First-principles data

Compound & Space group & Method & Calculated band gap E$_{g}$ [eV] \\
\hline
Co₂NiPtB₄ & Cm, #8 & DFT-r2SCAN & 0.00 \\